1. tetragonal LiOH (P4/nmm), 2D slab, number of layers: 2: rev-vdW-DF2 height between the outermost atoms 7.980 Å, mean spacing of the layers 4.330 Å
2. SrZrO3 (Pnma), (100) surface, 8.7 Å film: GGA-PBEsol electron affinity 2.34 eV
3. rhombohedral ZrTiN2 (R-3m): GGA-PBE density of states within about 0.4 eV of the Fermi level 0.380 states/eV per atom
4. MnP-type MoAs (100), t_film = 12.1 Å: GGA-PBE density of states within about 0.2 eV of the Fermi level 0.778 states/eV per atom
5. PbRuO3 (I4/mcm): SevenNet-0 (machine-learned potential) volume 12.7 Å³/atom
6. trigonal Be3Zn3Se3Te2S (P31m): MACE-MPA-0 (machine-learned potential) volume 21.8 Å³/atom
7. orthorhombic WMo3S8 (Pmm2), neutral S-site vacancy (V_S) (site 4 of 4), 24 atoms per supercell, pure elements as reference: PET-OMat-S+D3(BJ) (machine-learned potential) formation energy 3.46 eV
8. TiN (001), t_film = 8.5 Å: PET-OMAD-S (machine-learned potential) surface energy 1.36 J/m2
9. alpha-WC (11-20), t_film = 7.3 Å: GGA-PBE mean distance to the nearest neighbour 2.126 Å, distance between the film's outermost nuclei 5.624 Å, shortest distance between two atoms 2.046 Å
10. BiSbSeTe2, 2D slab: r²SCAN ionization energy 5.34 eV
11. monoclinic BiSb5Se2Te7 (Cm), 2D slab, number of layers: 2: r2SCAN+D3(BJ) calculated smallest direct gap 0.588 eV
12. β-Sn (I41/amd), (100) surface, 17.3 Å film: r2SCAN+SOC density of states within about 0.2 eV of the Fermi level 0.437 states/eV per atom